{"formula": "bare (0001)-oriented titanium surface", "case": "surface Ti atom (bonded to 9 Ti, and to 3 C, O and Mo of the adsorbate; 0.1 Å above the adsorbate-free surface's top heavy atom) beside reacted Mo(CO)6 (split into C4MoO4 (on Ti), C (on Ti), O (on Ti) and CO (on Ti)), coverage 0.84 per nm²", "xc": "r2SCAN on r2SCAN+rVV10 geometries", "remark": "other products may be lower", "atoms-in-molecules (AIM) charge on Ti in the ground state [e]": 1.29, "q_Bader(Ti) with the core hole (hole charge included) [e]": 0.85}
{"formula": "4H-SiC", "case": "N at an interstitial site paired with a Ti dopant on a Si site (N_i–Ti_Si), 4H polytype, charge -1, on the Si site with 4 C at 1.88 to 1.89 Å and the C site with 4 Si at 1.88 to 1.90 Å, atom: Ti with 1 N at 1.83 Å and 4 C at 2.03 to 2.10 Å, part of the defect", "xc": "r2SCAN meta-GGA", "QTAIM atomic charge of Ti in the ground state [e]": 1.76}
{"formula": "β-Si3N4 (0001) facet functionalized with NH2 at 6.0/nm² and NH at 6.0/nm²", "case": "Ti atom (in Cl3H5HfN3Ti; bonded to 2 N and 3 Cl, and to N of the surface) of the adsorbed product of the step Hf-N-H* + TiCl4 → Hf-N-TiCl3* + HCl (earlier: HfCl4 binds at N-H and loses Cl as HCl, then NH3 replaces the grafted group's Cl with NH2, releasing HCl (three times)), coverage 0.67 per nm²", "xc": "r2SCAN on r2SCAN+rVV10 geometries", "remark": "the product may have lower forms; less sure, as electrons probably drifted into a level that the hole pulls down", "q_Bader(Ti) with the core hole (hole charge included) [e]": 1.81, "Bader electron gain ΔN of the adsorbate in response to core ionization (overestimates the transferred charge)": 0.30}
{"formula": "VN", "sg": "No. 187", "case": "Ti diffusing by the vacancy mechanism, on V's site, paired with a vacancy of V", "xc": "r2SCAN meta-GGA", "net Bader charge of the Ti atom in the transition state [e]": 1.77, "local magnetic moment on Ti in the transition state [μB]": 0.01, "relaxation volume ΔV_rel at the transition state [Å³]": 2.8, "shortest Ti–N separation in the transition-state geometry [Å]": 2.05, "shortest Ti–V separation in the transition-state geometry [Å]": 2.64}